[LDA+U] ZrTiO4 [No. 119]: ΔH_mix relative to TiO2 (I41/amd) and ZrO2 (I41/amd) = 21.70 meV/atom